Computed values

FeNiZn2 (P4/mmm) / HSE06 / lowest Γ-point phonon frequency excluding acoustic modes (imaginary reported as negative): 110.3 cm^-1
YScOSe2 (P4/nmm) / MACE-MPA-0 (machine-learned potential) / lowest Γ-point phonon frequency excluding acoustic modes (imaginary reported as negative): 37.53 cm^-1